Computed values

Rb2FrBr3 (P-3m1) by PBEsol → static relative permittivity 5.6
potassium bromide (Cmcm) by r2SCAN → static relative permittivity 3.7; vs experiment: KBr (B1, Fm-3m): static permittivity 4.9 (at 100 Hz to 10 GHz)